Calculated properties

| Formula | Symmetry | Case | Method | Remark | Result |
|---|---|---|---|---|---|
| barium bromoiodide | Pnma, #62 | - | r2SCAN | - | mean electronic relative permittivity 3.788; long-wavelength refractive index (mean over directions) 1.946 |
| CaBi$_2$TiO$_6$ | R3, #146 | - | r2SCAN | - | mean electronic relative permittivity 5.595; long-wavelength refractive index (mean over directions) 2.365; birefringence (extraordinary less ordinary index) -0.133 |
| Na$_6$AsPS$_8$ | Pm, #6 | - | r²SCAN+D3(BJ)-ATM | - | mean electronic relative permittivity 3.209; long-wavelength refractive index (mean over directions) 1.791 |
| MgBeHg$_2$S$_4$ | I$\bar{4}$2m, #121 | - | EV93 | - | mean electronic relative permittivity 6.058; long-wavelength refractive index (mean over directions) 2.461 |
| CsLiOsO$_4$ | I$\bar{4}$, #82 | - | r2SCAN | doubtful | mean electronic relative permittivity 2.719; long-wavelength refractive index (mean over directions) 1.649 |
| Cs$_4$Br$_3$I | Cmmm, #65 | - | PBEsol | - | mean electronic relative permittivity 2.715; long-wavelength refractive index (mean over directions) 1.648 |
| SnGe2SiTe8 | P-4 | - | r2SCAN | doubtful | mean electronic relative permittivity 8.656; long-wavelength refractive index (mean over directions) 2.942 |
| Cs$_6$OSe$_2$ | P$\bar{3}$m1, #164 | - | r2SCAN | - | mean electronic relative permittivity 3.949; long-wavelength refractive index (mean over directions) 1.987; birefringence (extraordinary less ordinary index) 0.011 |
| ordered In₀.₅Al₀.₅GaSe₃ | #8 | - | PBEsol | doubtful | mean electronic relative permittivity 10.29; long-wavelength refractive index (mean over directions) 3.208 |
| CdAsS$_2$Br | C2/m, #12 | - | EV93 | doubtful | mean electronic relative permittivity 7.122; long-wavelength refractive index (mean over directions) 2.669 |
| Ba$_2$La$_4$S$_5$O$_3$ | Cm, #8 | - | PBEsol | - | mean electronic relative permittivity 5.054; long-wavelength refractive index (mean over directions) 2.248 |
| SrCa$_2$As$_2$ | P$\bar{3}$m1, #164 | biaxial ε$_∥$ = +1.2%, (0001) plane | PBEsol+D3(BJ) | - | mean electronic relative permittivity 7.513; long-wavelength refractive index (mean over directions) 2.741; birefringence (extraordinary less ordinary index) 0.115 |
| VCoGe | F$\bar{4}$3m, #216 | - | PBEsol | doubtful | mean electronic relative permittivity 28.25; long-wavelength refractive index (mean over directions) 5.315 |
| ScZn$_2$SbO$_6$ | R3, #146 | ε_[0001] = +3.6%, uniaxial | PBEsol+U | - | mean electronic relative permittivity 4.488; long-wavelength refractive index (mean over directions) 2.119; birefringence (extraordinary less ordinary index) 0.014 |
| CaSnPbTe$_3$ | Imm2, #44 | - | PBEsol | doubtful | mean electronic relative permittivity 20.12; long-wavelength refractive index (mean over directions) 4.485 |
| NaLi$_3$Cl$_2$I$_2$ | C2, #5 | - | PBEsol | - | mean electronic relative permittivity 2.896; long-wavelength refractive index (mean over directions) 1.702 |